First-principles data

GGA-PBEsol gives FeNi4Zn3 intermetallic in No. 123 a total magnetic moment per atom of 0.41 μ_B/atom.
HSEsol predicts that the strontium ruthenium rhodium oxide Sr2RuRhO6 in No. 148 has a total magnetic moment per atom of 0.30 μ_B/atom.
r²SCAN-L predicts that CoNi4 intermetallic in No. 166 (-1.2% axial strain in the [0001] direction) has a total magnetic moment per atom of 0.86 μ_B/atom.
r²SCAN gives Mg3HfTi2Cu6 intermetallic in No. 65 a total magnetic moment per atom of 0.14 μ_B/atom.
rev-vdW-DF2 gives Co1 Mn2 O4 S2 in No. 8 (-1.6% axial strain in the [010] direction) a total magnetic moment per atom of 0.57 μ_B/atom.
r²SCAN predicts that MnGa2 intermetallic in No. 123 has a total magnetic moment per atom of 0.71 μ_B/atom.
AM05+SOC gives FePtAl intermetallic in No. 194 a total magnetic moment per atom of 0.90 μ_B/atom.
HSE predicts that wurtz-stannite Cu2FeSiS4 (uudd state) has a total magnetic moment per atom of 0.00 μ_B/atom.
GGA-PBEsol gives Fe2Co7Pt3 intermetallic in No. 8 (-1% isotropic strain within the (001) plane) a total magnetic moment per atom of 1.50 μ_B/atom.
r²SCAN predicts that the cobalt nickel selenide CoNi3Se4 in No. 215 (-0.5% isotropic strain within the (110) plane) has a total magnetic moment per atom of 0.18 μ_B/atom.
GGA-PBEsol gives NdNiAl2 in Cmcm (+2% uniaxial strain along [001], other dimensions held) a total magnetic moment per atom of 0.92 μ_B/atom.
Experimentally, CoPd (phase not stated) has a saturation moment per atom of 1.16 μB. GGA-PBEsol predicts that CoPd intermetallic in No. 51 has a total magnetic moment per atom of 1.12 μ_B/atom.
r²SCAN gives the chromium silver sulfide CrAg3S4 in No. 215 a total magnetic moment per atom of 0.15 μ_B/atom.
BLYP gives Y2Ir2Co in Immm (at 5 GPa) a total magnetic moment per atom of 0.21 μ_B/atom.
r²SCAN gives the manganese rhodium selenide Mn2RhSe4 in No. 12 (parallel spin configuration) a total magnetic moment per atom of 1.27 μ_B/atom.
GGA-PBEsol gives the iron arsenide Fe3As in No. 223 a total magnetic moment per atom of 1.67 μ_B/atom.